O transfer from adsorbed HCOOH to the surface, leaving adsorbed CHOH, on Ir(111) already bearing 1.9 MeCp ligands per square nanometer (surface cell area 1.61 nm²) was studied in rev-vdW-DF2, where its O-C distance in the transition state (breaking bond) equals 2.06 Å, its magnitude of the transition state's imaginary frequency (rigid slab) equals 332 cm-1, its net Bader charge on the adsorbate in the transition state equals -0.65 e and its zero-point correction to the forward barrier equals -0.03 eV.